[DFT (r2SCAN)] O-deficient site (V_O) with 2 F added, close to the monoclinic HfO2(001)/a-SiO2 interface, 0.2 Å from interface 1, on the monoclinic HfO2 side (remark: one site in one model; a metastable level in HSE06; includes a wider rearrangement of the stack; the same calculation in HSE06 missed its lab check): (-1/-2) charge transition level above the VBM of monoclinic HfO2 = 4.40 eV